Computed values

Within r2SCAN+rVV10//rev-vdW-DF2, the reaction Al(C2H5)F2* → AlF2* + C2H5* on Al-terminated Al3Ti(110) (remark: the same calculation in rev-vdW-DF2 missed its lab check; the top lies below the separated reactants or products) is found to have a forward activation barrier from the adsorbed reactant of 0.52 eV and a transition-state energy referenced to the vapor-phase reactant of -1.66 eV.
an unsupported 8-cation-layer (101) slab cleaved from ferroelectric o-Hf<sub>0.5</sub>Zr<sub>0.5</sub>O<sub>2</sub> (Pca21) (polar axis: c, ordering: alternate Hf and Zr planes, adsorbates per 37 Å²: 1 OH⁻ on positive face, 1 H⁺ on negative face) was studied in r2SCAN+rVV10 (remark: not checked against measurements), where its layer-averaged cation Bader charge (cation layer 7, numbered from the positive face of the polarisation) equals 2.67 e and its layer-averaged cation Bader charge (cation layer 8, numbered from the positive face of the polarisation) equals 2.60 e.
Within HSE06 on r2SCAN geometries, an O atom (bonded to 1 In, 2 Ga and 1 Zn at 1.85 to 2.40 Å) in amorphous InGaZnO4 (defect-free, quenched sample 8) (remark: such values missed their lab check; a learned potential made the glass) is found to have a C_Q(¹⁷O) of 3.28 MHz.
Within scalar-relativistic PBE0, the isolated neutral H–Ga diatomic system (lowest-lying state found, measured from the free-atom dissociation limit) (remark: not checked against measurements) is found to have an E<sub>int</sub> at R = 0.25 Å of 414.1 eV, an E<sub>int</sub> at R = 0.3 Å of 267.1 eV, an E<sub>int</sub> at R = 0.35 Å of 179.9 eV, an E<sub>int</sub> at R = 0.4 Å of 126.1 eV, an E<sub>int</sub> at R = 0.45 Å of 91.45 eV and an E<sub>int</sub> at R = 0.5 Å of 68.20 eV.
MoOCl<sub>3</sub> + O<sub>2</sub> + H<sub>2</sub> thermal ALD of Mo on an Mo(110) substrate, reactants dosed in the order listed (doses: 10 Pa for 2 s then 100 Pa for 10 s then 100 Pa for 10 s, with 5 s purges) was studied in a mean-field microkinetic model on RPBE//rev-vdW-DF2 (worse than guessing on published processes) (remark: this model missed its lab check; saturation is unsure, as dense layers rebuild the surface; no growth of Mo, with solid Mo4O11 favoured; that may be false, as this functional puts deposition too far uphill), where its net Mo gain per ALD cycle at a substrate temperature of 100 °C equals 0.00 atoms/nm², its net Mo gain per ALD cycle at a substrate temperature of 200 °C equals 0.00 atoms/nm² and its net Mo gain per ALD cycle at a substrate temperature of 300 °C equals 0.00 atoms/nm².
Within optB88-vdW//r2SCAN+rVV10, the reaction RuEt(CO)2* + H2 → RuH(CO)2* + C2H6 (with further changes of bonds) on Si(100)-(2×1), with one H on each dimer atom, carrying the product of Si-H* + RuCpEt(CO)2 → Si-RuEt(CO)2* + CpH (simulation cell cross-section 1.18 nm²) (remark: not checked against measurements; other bonds change too) is found to have an energy of the adsorbed products relative to the separated reactants of -0.82 eV, a ΔE<sub>rxn</sub> (separated reactants → separated products) of -0.58 eV and an energy required to desorb the gaseous product of 0.24 eV.
H in the Σ5 (001) twist grain boundary of FCC Cu (one solute per 0.64 nm² of boundary area) was studied in PBEsol (remark: only its sign in r2SCAN was checked against measurements), where its Rice-Wang ΔW<sub>sep</sub> per solute, most favorable free-surface site on either side of the fracture (< 0 embrittling) equals -0.48 eV.
t-ZrO<sub>2</sub> (P42/nmc) (epitaxially strained to the (001) plane of the polar phase at -1% biaxial strain, in its own lowest-energy orientation) was studied in r2SCAN+rVV10, where its crystallographic density equals 6.140 g cm⁻³ and its effective polar phonon wavenumber equals 223 cm⁻¹.
Within DD-r2SCAN, Ta<sub>i</sub> in monoclinic HfO<sub>2</sub> (total spin moment of 0 μB in the +3 charge state and 1 μB in the +2 charge state) (remark: the spin is unsure; a lower electronic state was found; the host also self-traps holes; such values missed their lab check) is found to have a free-to-bound emission linewidth at 0 K (hole capture in charge state +2) of 0.47 eV.
The reaction Ti-O + HF → Ti-F + H-O of one molecule with one Ti-O bond in glassy TiO<sub>2</sub> (unreacted molecule adjacent to a 1.88 Å bond picked for a low-energy TS, target Ti 6-fold coordinated by O, leaving O 3-fold by Ti at 94° and 131° to the bond) was studied in r2SCAN+rVV10 (remark: a learned potential made the glass), where its distance between the attacked Ti and the leaving O equals 1.89 Å, its r(Ti_attacked–F_molecule) equals 2.97 Å, its F–H distance (F from the molecule, H the transferred atom) equals 0.96 Å and its leaving O–transferred H separation equals 3.14 Å.
rhombohedral Al<sub>2</sub>O<sub>3</sub> [R-3c] (α-Al2O3 structure type, uniaxial deformation normal to the (0001) plane, no Poisson relaxation) was studied in r²SCAN, where its Al-O bond length (most elongated bond of this type) under a tensile strain of 0% equals 1.967 Å, its Al-O bond length (most elongated bond of this type) under a tensile strain of 1.2% equals 1.976 Å, its Al-O bond length (most elongated bond of this type) under a tensile strain of 3% equals 1.988 Å, its Al-O bond length (most elongated bond of this type) under a tensile strain of 6% equals 2.011 Å, its Al-O bond length (most elongated bond of this type) under a tensile strain of 9% equals 2.038 Å and its Al-O bond length (most elongated bond of this type) under a tensile strain of 12% equals 2.069 Å.
One Xe atom in a-C:H network whose H atomic fraction is 36% (represented by C<sub>96</sub>H<sub>54</sub>) (at the TS in the bottleneck ring (24 C) of one supercell, centered 1.79 Å from the nearest atom of the undistorted network, nearest contact 2.27 Å (Xe–H)) was studied in r2SCAN+rVV10 (remark: the glass is a bond-switching model), where its highest harmonic normal-mode frequency of the gas species with the glass network fixed equals 190 cm⁻¹ and its rigid-host harmonic frequency ω of guest mode 2 (in descending order of frequency) equals 90 cm⁻¹.
Within CCSD(T)//ωB97X-D3(BJ), the gas-phase dissociative ionization e⁻ + Hacnac → CH3C(O)CHC(CH3)NH⁺ (rearranged) + CH3 + 2 e⁻ (parent molecule: 4-methylamino-3-penten-2-one) is found to have a thermochemical threshold E<sub>th</sub>(0 K) of 10.96 eV.
Within transition-state theory on RPBE, one Au adatom at the A step of Co(0001), the step with a square microfacet (remark: the same calculation in r2SCAN+rVV10 missed its lab check on barriers) is found to have a Γ<sub>edge</sub> per path for hops along the step foot at 25 °C of 2.1e+08 s⁻¹, a Γ<sub>edge</sub> per path for hops along the step foot at 100 °C of 1.3e+09 s⁻¹, a Γ<sub>edge</sub> per path for hops along the step foot at 250 °C of 1e+10 s⁻¹ and a Γ<sub>edge</sub> per path for hops along the step foot at 400 °C of 3.2e+10 s⁻¹.
Ir_Al–V_Al defect complex in cubic IrAl [Pm-3m] was studied in RPBE (remark: not checked against measurements; pairs of vacancies form at almost no cost in this crystal), where its binding energy (positive means attraction) for Al vacancy and Ir on Al's site equals -0.14 eV.
Within r2SCAN ΔSCF on HSE06 geometries, an O atom (bonded to 2 Si at 1.61 to 1.68 Å with an angle of 131°; 3.1 Å from the defect's centre; 1.4 Å into the amorphous SiO2 from the interface) at a Si dangling bond (backed by three Si, a centre of the Pb family) (charge -1; 0.7 Å into the Si from the interface) in a stack of SiO2 on Si(001) under 1.5% biaxial tension (remark: atoms' shifts narrowly missed their lab check; one small model of the interface) is found to have an O 1s core-level shift relative to the same atom in the defect-free structure of -0.70 eV.